Computed values

Q: What does HSE06 give for the (11-20) surface of CoPt2Ni2Si4 (P3m1) (3.9 Å film)?
A: The calculated VBM–CBM gap is 0.00 eV.

Task: estimate the HSE06 result for a film, in (110) orientation, of Nb3Au2 (≈10-Å-thick layer).
Answer: calculated VBM–CBM gap 0.00 eV

Q: What does HSE12s give for a (010)-oriented YWN3 surface (C2/m, #12) (7.1 Å thick film)?
A: The calculated VBM–CBM gap is 1.89 eV.

Q: What does HSE06 give for Ir4AgRh2 (Amm2, #38)?
A: The calculated VBM–CBM gap is 0.00 eV.

Task: estimate the BEEF-vdW result for a (11-20)-oriented SrAg2Zn surface (R-3m, #166) (6.8 Å thick film).
Answer: calculated VBM–CBM gap 0.00 eV

Q: What does HISS+SOC give for hexagonal tripotassium bismuthide (P6_3/mmc, #194)?
A: The calculated VBM–CBM gap is 0.17 eV.

Task: estimate the LAK result for Sc2CrO6 (I-42m, #121).
Answer: calculated VBM–CBM gap 2.19 eV

Q: What does vdW-DF3-opt2 give for ordered Ga0.75In0.25As0.75Sb0.25 (Cm, #8)?
A: The calculated VBM–CBM gap is 0.00 eV.

Q: What does HSE06 give for a (110)-oriented Nb5Pt4Cu surface (P4/mmm, #123) (7.9 Å thick film)?
A: The calculated VBM–CBM gap is 0.00 eV.

Task: estimate the HSE06 result for LuScMn4C4 (F222).
Answer: calculated VBM–CBM gap 0.00 eV

Task: estimate the HSE06 result for Ir2Co3Ag (P3m1, #156).
Answer: calculated VBM–CBM gap 0.00 eV

Q: What does r2SCAN give for a film, in (10-10) orientation, of copper diselenide (≈10-Å-thick layer)?
A: The calculated VBM–CBM gap is 0.00 eV.

Task: estimate the r2SCAN+rVV10 result for a sheet of Mo2SeTe3 (P2/m) (4 layers).
Answer: calculated VBM–CBM gap 0.82 eV

Task: estimate the HSE03+SOC result for LaY4Al5 (P4/mmm, #123).
Answer: calculated VBM–CBM gap 0.00 eV

Q: What does HSE06 give for a (10-10)-oriented Y2NO surface (R-3m, #166) (9.8 Å thick film)?
A: The calculated VBM–CBM gap is 0.00 eV.

Task: estimate the N12-SX result for a (11-20)-oriented ordered Cs0.8K0.2H surface (R-3m, #166) (4.3 Å thick film).
Answer: calculated VBM–CBM gap 2.85 eV

Task: estimate the PBEsol result for a (10-10)-oriented Pd5Ni surface (R32, #155) (6.7 Å thick film).
Answer: calculated VBM–CBM gap 0.00 eV

Q: What does HSE06 give for a (010)-oriented BaCaZnAs2 surface (Cmc2_1, #36) (8.5 Å thick film)?
A: The calculated VBM–CBM gap is 0.86 eV.

Task: estimate the HSE06 result for a film, in (11-20) orientation, of BaCdOS (thickness t ≈ 8 Å (ordered-cell indices), Ca substitution at the outermost Ba sites).
Answer: calculated VBM–CBM gap 3.30 eV

Task: estimate the HSE06 result for a film, in (100) orientation, of CaMgBi (thickness t ≈ 9 Å (ordered-cell indices), Ba substitution at the outermost Ca sites).
Answer: calculated VBM–CBM gap 0.00 eV

Task: estimate the LC-ωPBE result for Mg2Ge2SbAs3 (C2).
Answer: calculated VBM–CBM gap 5.39 eV

Task: estimate the r2SCAN result for a (110)-oriented TaPd surface (P4/mmm, #123) (9.8 Å thick film).
Answer: calculated VBM–CBM gap 0.00 eV

Task: estimate the HSE06 result for a (11-20)-oriented Y4PdCu2Zn surface (R-3m, #166) (9.8 Å thick film).
Answer: calculated VBM–CBM gap 0.00 eV

Q: What does r2SCAN+D3(BJ)-ATM give for a (11-20)-oriented ordered LiNbSe1.5S0.5 surface (P3m1, #156) (5.2 Å thick film) (remark: doubtful: the gap is so narrow that the bands may be crossed or inverted)?
A: The calculated VBM–CBM gap is 0.13 eV.